## beta-AlGaO3, -3% biaxial strain in the (001) plane
vdW-DF2 results
conduction-band effective mass: 0.34 m_0